Simulation summary

When the Sr<sub>i</sub> (q = 0) defect in tetragonal Sr<sub>2</sub>YRh<sub>4</sub>Sb<sub>3</sub> [P-4m2] (vs. pure elements, 30 atoms/cell) is calculated with MS-PBEl (remark: doubtful: it includes the strain energy of another functional's geometry), the E<sub>form</sub> is 3.69 eV.
We ran SOGGA on the V<sub>Sb</sub> (q = 0) defect in trigonal Hf<sub>3</sub>Zr<sub>3</sub>NiSb<sub>2</sub> [P31m] (vs. pure elements, 27 atoms/cell) (remark: doubtful: it includes the strain energy of another functional's geometry) and found that its E<sub>form</sub> is 4.88 eV.
When the Pd<sub>i</sub> (q = 0) defect in tetragonal HfPd<sub>5</sub>Zn [P4/mmm] (vs. pure elements, 28 atoms/cell) is calculated with r2SCAN meta-GGA, the E<sub>form</sub> is 0.02 eV.
We ran PET-OMAD-S (machine-learned potential) on a neutral Sc vacancy (next to 6 Al, 2 In and 6 Sc) in Sc6InAl5 [Immm] (24-atom cell, from the pure elements) and found that its E<sub>form</sub> is 1.17 eV.
When the V<sub>Se</sub> (q = 0) defect in rhombohedral Ni<sub>3</sub>InSnSe<sub>2</sub> [R-3m] (vs. pure elements, 28 atoms/cell) is calculated with r2SCAN meta-GGA, the E<sub>form</sub> is 2.19 eV.
We ran r2SCAN meta-GGA on the V<sub>Ni</sub> (q = 0) defect (next to 3 Ni and 3 Si) in trigonal ordered SrNi<sub>2</sub>Ge<sub>0.5</sub>Si<sub>0.5</sub> [P-3m1] (vs. pure elements, 32 atoms/cell) and found that its E<sub>form</sub> is 1.01 eV.
We ran r2SCAN meta-GGA on a neutral Ba vacancy in BaZn2Al [R3m] (32-atom cell, from the pure elements) and found that its E<sub>form</sub> is 2.06 eV.
When the Zr<sub>Ti</sub> (q = 0) defect (site 1 of 4) in trigonal ZrTi<sub>4</sub>NbN<sub>6</sub> [P3m1] (vs. pure elements, 48 atoms/cell) is calculated with DFT (PBEsol) (remark: doubtful: the cells may differ in a second way, such as a distortion that only some of them made, so their differences needn't come from the stated change), the E<sub>form</sub> is 0.26 eV.
When the V<sub>Cu</sub> (q = 0) defect in orthorhombic CuTiZrS<sub>4</sub> [Imma] (vs. pure elements, 28 atoms/cell) is calculated with r²SCAN-L (remark: doubtful: it includes the strain energy of another functional's geometry), the E<sub>form</sub> is 0.14 eV.
We ran DFT (PBEsol) on a neutral P vacancy (site 3 of 4) in Ga5AlP6 [Pmm2] (24-atom cell, from the pure elements) (remark: doubtful) and found that its E<sub>form</sub> is 3.39 eV.
We ran r2SCAN meta-GGA on a neutral Ge-on-Si antisite in La2Rh4Ge3Si [P-4m2] (40-atom cell, from the pure elements) and found that its E<sub>form</sub> is 0.24 eV.
We ran DFT (PBEsol) on the V<sub>O</sub> (q = 0) defect (site 2 of 3) in orthorhombic ordered Ba<sub>0.5</sub>Sr<sub>0.5</sub>Al<sub>2</sub>O<sub>4</sub> [Imm2] (vs. pure elements, 28 atoms/cell) and found that its E<sub>form</sub> is 5.91 eV.
When the V<sub>Ta</sub> (q = 0) defect in rhombohedral SrTa<sub>3</sub>O<sub>6</sub> [R3m] (vs. pure elements, 50 atoms/cell) is calculated with rMS-RPBEl (remark: doubtful: it includes the strain energy of another functional's geometry), the E<sub>form</sub> is -1.19 eV.
We ran DFT (PBEsol) on the Al<sub>i</sub> (q = 0) defect in hexagonal HfCrAlC [P-6m2] (vs. pure elements, 32 atoms/cell) and found that its E<sub>form</sub> is 1.35 eV.
When the Cl<sub>Li</sub> (q = 0) defect in monoclinic LiOsCl<sub>6</sub> [C2/m] (vs. pure elements, 32 atoms/cell) is calculated with rVV10, the E<sub>form</sub> is 4.37 eV.
When the V<sub>Sb</sub> (q = 0) defect in hexagonal SrPtSb [P-6m2] (vs. pure elements, 24 atoms/cell) is calculated with optPBE-vdW, the E<sub>form</sub> is 2.64 eV.
We ran DFT (PBEsol) on the H<sub>i</sub> (q = 0) defect in orthorhombic Tl<sub>2</sub>Au<sub>4</sub>S<sub>3</sub> [Pmmn] (vs. pure elements, 36 atoms/cell) and found that its E<sub>form</sub> is 1.19 eV.
When the Te<sub>Zn</sub> (q = 0) defect (next to 1 S and 3 Te) in orthorhombic ordered ZnS<sub>0.25</sub>Te<sub>0.75</sub> [Amm2] (vs. pure elements, 32 atoms/cell) is calculated with r2SCAN meta-GGA, the E<sub>form</sub> is 2.95 eV.
We ran r²SCAN+D3(BJ)-ATM on the C<sub>N</sub> (q = 0) defect in orthorhombic Ta<sub>2</sub>CN [Cmc2<sub>1</sub>] (vs. pure elements, 32 atoms/cell) (remark: doubtful: it includes the strain energy of another functional's geometry) and found that its E<sub>form</sub> is 2.24 eV.
We ran DFT (PBEsol) on a neutral Y interstitial in Y3PtAuAgIn3 [P3] (27-atom cell, from the pure elements) and found that its E<sub>form</sub> is 3.67 eV.
We ran DFT (PBEsol) on the S<sub>i</sub> (q = 0) defect in trigonal CsVS<sub>2</sub>O<sub>8</sub> [P-3] (vs. pure elements, 36 atoms/cell) and found that its E<sub>form</sub> is 2.39 eV.
We ran optB88-vdW on the V<sub>Sr</sub> (q = 0) defect in tetragonal SrZn<sub>2</sub>GeSi [I4mm] (vs. pure elements, 25 atoms/cell) (remark: doubtful: it includes the strain energy of another functional's geometry) and found that its E<sub>form</sub> is 2.96 eV.
We ran PET-MAD-S 1.6+D3(BJ) (machine-learned potential) on the V<sub>S</sub> (q = 0) defect in cubic NaAg<sub>3</sub>S<sub>2</sub> [Fd-3m] (vs. pure elements, 24 atoms/cell) and found that its E<sub>form</sub> is 2.41 eV.
We ran PET-OMat-S (machine-learned potential) on the V<sub>Hf</sub> (q = 0) defect in tetragonal Hf<sub>2</sub>CrRh [P4/mmm] (vs. pure elements, 32 atoms/cell) and found that its E<sub>form</sub> is 3.36 eV.
We ran DFT (PBEsol) on the Zr<sub>i</sub> (q = 0) defect in tetragonal Zr<sub>4</sub>Ag [I4/mmm] (25-atom simulation cell, Zr-rich chemical potentials) and found that its E<sub>form</sub> is 4.04 eV.
When the Ru<sub>Cu</sub> (q = 0) defect in tetragonal RuCo<sub>2</sub>Cu [I-4m2] (vs. pure elements, 36 atoms/cell) is calculated with DFT (PBEsol) (remark: doubtful), the E<sub>form</sub> is -0.53 eV.
We ran HSE06 hybrid DFT on the Sc<sub>Co</sub> (q = 0) defect in orthorhombic Sc<sub>5</sub>Co<sub>2</sub>Ag [Fmmm] (vs. pure elements, 32 atoms/cell) (remark: doubtful: it includes the strain energy of another functional's geometry) and found that its E<sub>form</sub> is 1.66 eV.
When the Cu<sub>i</sub> (q = 0) defect in monoclinic BiIn<sub>2</sub>SbTe<sub>6</sub> [Cm] (vs. pure elements, 30 atoms/cell) is calculated with optB88-vdW (remark: doubtful: it includes the strain energy of another functional's geometry), the E<sub>form</sub> is 0.92 eV.
When the Sn<sub>Se</sub> (q = 0) defect in a sheet of InSnSe<sub>3</sub> (vs. pure elements, 30 atoms/cell) is calculated with PET-OMAD-S (machine-learned potential), the E<sub>form</sub> is 0.45 eV.
We ran MACE-MPA-0 (machine-learned potential) on the Y<sub>i</sub> (q = 0) defect in hexagonal Y<sub>3</sub>InN<sub>2</sub> [P6<sub>3</sub>/mmc] (vs. pure elements, 36 atoms/cell) and found that its E<sub>form</sub> is 1.53 eV.
When the Ga<sub>Sb</sub> (q = 0) defect (site 3 of 8) in monoclinic ordered Ga<sub>0.125</sub>Al<sub>0.875</sub>Sb [Cm] (vs. pure elements, 32 atoms/cell) is calculated with OFR2 (remark: doubtful: it includes the strain energy of another functional's geometry), the E<sub>form</sub> is 1.88 eV.
We ran r2SCAN meta-GGA on the O<sub>i</sub> (q = 0) defect in trigonal KGeO<sub>6</sub>I [P312] (vs. pure elements, 27 atoms/cell) and found that its E<sub>form</sub> is 1.78 eV.